With DFT-PBEsol, we obtain for zinc-blende AlP [F$\bar{4}$3m, cubic] (-1% equibiaxial strain in (110)) a cell volume per atom of 20.2 Å³/atom.
Calculations on ZrTiSi4 [C2/m] with DFT-PBEsol yield a cell volume per atom of 15.2 Å³/atom.
With DFT-PBE, we obtain for CoAuC2Se2 [Pc] (-1.5% biaxial strain in the (001) plane) a cell parameter a of 5.343 angstrom, a cell parameter along the b axis of 5.542 angstrom, a cell parameter along the c axis of 5.448 angstrom, a ρ of 9.016 g/cm^3, a mean nearest-neighbour (NN) spacing of 1.992 angstrom and a min. C–1NN distance of 1.930 angstrom.
With DFT-PBE, we obtain for Fe$_{6}$CoPt [P4/mmm, tetragonal] (uniaxially strained by -1.2% along [110]) a cell parameter a of 4.095 angstrom, a cell parameter along the c axis of 5.859 angstrom, a ρ of 9.958 g/cm^3, a mean nearest-neighbour (NN) spacing of 2.496 angstrom, a min. Co–1NN distance of 2.473 angstrom and a longest Co bond length in the first coordination shell of 2.473 angstrom.